DFT results

1. monoclinic Lu2O3 [C2/m], neutral Li_i defect, 30-atom host supercell: DFT (r2SCAN) largest host-atom relaxation distance 0.166 angstrom
2. Zn6S5Se [P1], neutral S_i defect, 36-atom host supercell: DFT (r2SCAN) largest host-atom relaxation distance 1.221 angstrom
3. Na2SnF6 [P42/mnm], neutral Na interstitial, 36-atom cell: DFT (r2SCAN) largest host-atom relaxation distance 0.378 angstrom
4. Ga2La8Si [P-1], neutral Ga_i defect, 33-atom host supercell: DFT (r2SCAN) largest host-atom relaxation distance 1.240 angstrom
5. ordered Ta0.5Nb1.5Co3Cu [Cm], neutral Ta_Nb defect (next to 10 Co, 2 Cu, 3 Nb and 1 Ta), 36-atom host supercell: DFT (r2SCAN) (remark: doubtful: the cells may differ in a second way, such as a distortion that only some of them made, so their differences needn't come from the stated change) largest host-atom relaxation distance 0.170 angstrom
6. VHf2Ba3O9 [P-3m1], neutral Cu_i defect, 30-atom host supercell: DFT (r2SCAN) largest host-atom relaxation distance 0.481 angstrom
7. NiTaSi [Pnma], neutral Ni_Ta defect, 24-atom host supercell: DFT (r2SCAN) largest host-atom relaxation distance 0.109 angstrom
8. Rh2IrHf [P4/mmm], neutral O_i defect, 32-atom host supercell: DFT (r2SCAN) largest host-atom relaxation distance 0.151 angstrom
9. NiBi2O6 [Pnnm], neutral O vacancy (site 2 of 2), 36-atom cell: DFT (r2SCAN) largest host-atom relaxation distance 0.306 angstrom
10. Ag14SnGe [Amm2], neutral O interstitial, 32-atom cell: DFT (r2SCAN) largest host-atom relaxation distance 0.624 angstrom
11. CrWNb2C2 [P4mm], neutral V_Cr defect, 24-atom host supercell: DFT (r2SCAN) largest host-atom relaxation distance 0.109 angstrom
12. Ga2Ru3Mg3B [P-62m], neutral B_Ru defect, 27-atom host supercell: DFT (r2SCAN) largest host-atom relaxation distance 0.338 angstrom
13. ordered AlAs0.2Sb0.8 [Imm2], neutral O_i defect, 50-atom host supercell: DFT (r2SCAN) largest host-atom relaxation distance 0.685 angstrom
14. SnPdBa [P213], neutral Sn_i defect, 24-atom host supercell: DFT (r2SCAN) largest host-atom relaxation distance 2.479 angstrom
15. BaCoS2O8 [C2/m], neutral Co interstitial, 36-atom cell: DFT (r2SCAN) largest host-atom relaxation distance 0.364 angstrom
16. Al2Ti5C2N [R-3m], neutral O_i defect, 40-atom host supercell: DFT (r2SCAN) largest host-atom relaxation distance 0.125 angstrom
17. Ba3Pd4Au4 [I-42m], neutral N interstitial, 33-atom cell: DFT-PBEsol largest host-atom relaxation distance 0.360 angstrom
18. VTiTa3C5 [R3m], neutral Vac_C defect (site 4 of 5), 40-atom host supercell: DFT (r2SCAN) (remark: doubtful: the cells may differ in a second way, such as a distortion that only some of them made, so their differences needn't come from the stated change) largest host-atom relaxation distance 0.098 angstrom
19. NbK2Cl6 [P-3m1], neutral Nb_i defect, 27-atom host supercell: r²SCAN+D3(BJ) largest host-atom relaxation distance 0.487 angstrom
20. Ga6N5As [Cm], neutral V_Ga defect (site 5 of 6), 24-atom host supercell: DFT (r2SCAN) largest host-atom relaxation distance 1.855 angstrom
21. Y6PSe3S2 [C2/m], neutral N interstitial, 36-atom cell: DFT (r2SCAN) largest host-atom relaxation distance 0.471 angstrom
22. ordered MoS1.5Te0.5 [P2/m], neutral S_i defect, 24-atom host supercell: r²SCAN+D3(BJ) (remark: doubtful: the cells may differ in a second way, such as a distortion that only some of them made, so their differences needn't come from the stated change) largest host-atom relaxation distance 1.584 angstrom
23. Ni4Pd4Pt [I4/mmm], neutral O_i defect, 27-atom host supercell: DFT (r2SCAN) largest host-atom relaxation distance 0.392 angstrom
24. Ga3Al3PAs5 [Pm], neutral Al interstitial, 24-atom cell: DFT (r2SCAN) largest host-atom relaxation distance 2.389 angstrom
25. Ca2SiS4 [Ama2], neutral O_i defect, 28-atom host supercell: hybrid DFT (HSE06) largest host-atom relaxation distance 2.071 angstrom
26. Sc2ZrGa9 [P4/mmm], neutral C interstitial, 48-atom cell: DFT (r2SCAN) largest host-atom relaxation distance 0.143 angstrom
27. Ir7Y4Ge6 [Im-3m], neutral Ir_i defect, 34-atom host supercell: DFT (r2SCAN) largest host-atom relaxation distance 0.444 angstrom
28. CoMg [Fd-3m], neutral N_i defect, 24-atom host supercell: DFT (r2SCAN) largest host-atom relaxation distance 0.103 angstrom
29. GaBaNaF6 [P312], neutral H_i defect, 27-atom host supercell: hybrid DFT (HSE06) largest host-atom relaxation distance 0.060 angstrom
30. GaPt3O8 [R-3m], neutral Ga_i defect, 24-atom host supercell: r²SCAN+D3(BJ) largest host-atom relaxation distance 0.265 angstrom
31. BaO2F [R3m], neutral F_i defect, 32-atom host supercell: DFT (r2SCAN) largest host-atom relaxation distance 2.262 angstrom
32. Sr6SiSn2 [P31m], neutral V_Sr defect (11-fold site), 27-atom host supercell: DFT (r2SCAN) largest host-atom relaxation distance 3.186 angstrom